First-principles data

D024 HfPt3 (P63/mmc)
functional: PBEsol
E_f: -1.10 eV atom⁻¹
lab value: formation enthalpy -513 kJ/mol (298 K)

cubic ordered MgSe0.75S0.25 (Pm-3m), shear strain of +3.6% between the [001] and [110] directions
functional: PBE
remark: without LO-TO splitting
top zone-centre optical mode: 229 cm⁻¹

K2GeO3 (C2/c)
functional: MACE-MPA-0 (machine-learned potential)
remark: without LO-TO splitting
top zone-centre optical mode: 754 cm⁻¹

trigonal HfW3Mo2N6 (P-3m1)
functional: PBEsol
cell volume per atom: 10.1 Å³ per atom

NbMoSSe3 (P3m1)
functional: LDA
density of states N(E) averaged over approximately EF ± 0.4 eV: 0.420 states/eV per atom

SeMoO6, 2D form
functional: PBEsol
average nearest-neighbour interatomic distance: 1.728 Å
thickness between the outermost atoms: 6.700 Å
length of lattice vector a: 3.523 Å
unit cell dimension b: 3.839 Å
mean bond length between the Se site and its 5 nearest neighbours: 1.907 Å

bcc Fe (Im-3m), -3.6% uniaxial strain along [001], other dimensions held
functional: CHGNet 0.3.0 (machine-learned potential)
E(ε) − E(0): 4.709 meV/atom
σ_uniaxial (tensile > 0): -3.455 GPa

MoNbSe4 (P-6m2), at 8 GPa
functional: PBE+D3(BJ)
cell volume per atom: 18.3 Å³ per atom

tetragonal PbSnSeTe (P4/mmm), ε_[110] = +2%, uniaxial
functional: PBEsol
E(ε) − E(0): 4.437 meV/atom
σ_uniaxial (tensile > 0): 2.343 GPa

orthorhombic PdAuSn8 (C222), pressurized to 2 GPa
functional: PBEsol
calculated bandgap: 0.00 eV

PbSrHfSnO6 (Pmmm), on the lattice of BaSrHfSnO6
functional: HSE06@PBE
calculated min. direct gap: 4.665 eV

monoclinic Cd6SSe2Te3 (C2)
functional: PET-OMAD-S (machine-learned potential)
modulus of rigidity (Hill average): 26.65 GPa
VRH Young's modulus: 69.78 GPa

trigonal In2AlNP2 (P3m1)
functional: PBE
modulus of rigidity (Hill average): 37.39 GPa
VRH Young's modulus: 96.76 GPa
c11: 132.8 GPa
c12: 52.13 GPa
c13: 44.76 GPa
c33: 156.5 GPa

monoclinic CoPt2NiGe4 (Pm), ε_[100] = +0.8%, uniaxial
functional: PBEsol
cell volume per atom: 14.5 Å³ per atom

monoclinic NbW3S7Se (Cm), ε_[100] = +1%, uniaxial
functional: GFN1-xTB (tight binding)
cell volume per atom: 17.1 Å³ per atom

hexagonal ordered ScGa0.5Al0.5O3 (P-6m2), (10-10) biaxial strain, ε = -1.5%
functional: MACE-MPA-0 (machine-learned potential)
E(ε) − E(0): 4.319 meV/atom
half-trace of the in-plane stress tensor (compression negative): -4.256 GPa

trigonal SnGe7Si4 (P3m1), (0001) biaxial strain, ε = +3%
functional: GFN1-xTB (tight binding)
cell volume per atom: 25.2 Å³ per atom

monoclinic ordered Si0.5Sn0.5 (Cm), shear strain of +4.5% between the [100] and [010] directions
functional: PBEsol
calculated bandgap: 0.00 eV

trigonal ordered GaTe0.25Se0.25S0.5 (P3m1), +1.6% biaxial strain in (0001), no Poisson relaxation
functional: PBE+D3(BJ)
E(ε) − E(0): 4.081 meV/atom
half-trace of the in-plane stress tensor (compression negative): 1.765 GPa

orthorhombic BaPbHf2O6 (Pmm2)
functional: r²SCAN
effective mass of electrons: 0.89 m₀

orthorhombic Ta2Mo3Co3 (Amm2), pressurized to 6 GPa
functional: optB88-vdW
density of states N(E) averaged over approximately EF ± 0.2 eV: 1.223 states/eV per atom

trigonal Al6P5As (P3m1), in the unit cell of Ga6P5As
functional: HSE06@PBE
calculated bandgap: 1.95 eV

trigonal ordered Ge0.25Si0.75 (P3m1), (0001) biaxial strain, ε = -1.2%
functional: PBEsol
E(ε) − E(0): 4.066 meV/atom
half-trace of the in-plane stress tensor (compression negative): -2.691 GPa

BiSbTe3, sheet, +0.8% biaxial strain in its plane
functional: PBEsol+D3
electron affinity (EA): 4.43 eV

LaLuO2S (P3m1), -1.5% biaxial strain in the (0001) plane
functional: PBE
cell volume per atom: 21.7 Å³ per atom

ilmenite-type MnNiO3, ε = +4.5% along [1-100], all other strain components zero
functional: r²SCAN
remark: not the ground state
total magnetic moment per atom: 1.00 μB/atom
lab value: unstrained MnNiO3 (R-3): saturation moment per atom 0.152 μB (0 K)

rutile germania, pressurized to 8 GPa
functional: PBEsol+D3(BJ)
effective mass of electrons: 0.24 m₀

Fe2SeS (Pmc21)
functional: WC
remark: doubtful
density of states N(E) averaged over approximately EF ± 0.2 eV: 0.550 states/eV per atom

WMoN2 (P-3m1), -1% biaxial strain in the (11-20) plane
functional: SevenNet-0 (machine-learned potential)
E(ε) − E(0): 3.996 meV/atom
half-trace of the in-plane stress tensor (compression negative): -6.178 GPa

tetragonal Sc2InN3 (P4/mmm), ε_[001] = +3%, uniaxial
functional: PBEsol
E(ε) − E(0): 7.987 meV/atom
σ_uniaxial (tensile > 0): 6.976 GPa

CeNi4Cd (F-43m), +0.75% uniaxial strain along [001]
functional: PET-OMat-S (machine-learned potential)
lowest optical-branch frequency at the BZ center (negative for an imaginary mode): 106.3 cm⁻¹

cubic ordered Ba0.5Sr0.5HfO3 (Fm-3m), (001) biaxial strain, ε = -3.6%
functional: r²SCAN
cell volume per atom: 13.4 Å³ per atom